Calculations on BaKP (P63/mmc) with PBEsol, Reuss's bound at 300 K yield a Reuss lower bound on the bulk modulus at T = 300 K from GGA-PBEsol of 28.1 GPa.

With anisotropic Eliashberg theory in PBEsol, we obtain for Pd2BaP2 (P4/mmm) a critical temperature within the anisotropic Migdal–Eliashberg formalism of 0.2 K.